Calculations on near-interfacial V_O defect containing 2 added H atoms, a-HfO2 on a-InGa3Zn2O8 (2.5 angstroms inside the InGa3Zn2O8 (amorphous) from interface 1) with r²SCAN (remark: one site in one model; one charge is only metastable; the glass itself may hold the carrier; the same calculation in HSE06 missed its lab check) yield a thermodynamic transition level ε(+1/0) relative to the valence band maximum of amorphous InGa3Zn2O8 of 2.11 eV.
With r²SCAN, we obtain for an O vacancy with added N near the interface of amorphous Al2O3 on amorphous InGa3Zn2O8 (5.2 Å into the amorphous Al2O3 from interface 1) (remark: one site in one model; the same calculation in HSE06 missed its lab check) a thermodynamic transition level ε(+3/+2) relative to the valence band maximum of amorphous InGa3Zn2O8 of 0.68 eV, a thermodynamic transition level ε(+2/+1) relative to the valence band maximum of amorphous InGa3Zn2O8 of 0.74 eV, a thermodynamic transition level ε(+2/0) relative to the valence band maximum of amorphous InGa3Zn2O8 of 0.74 eV, a thermodynamic transition level ε(+1/0) relative to the valence band maximum of amorphous InGa3Zn2O8 of 0.74 eV and a thermodynamic transition level ε(0/-1) relative to the valence band maximum of amorphous InGa3Zn2O8 of 1.46 eV.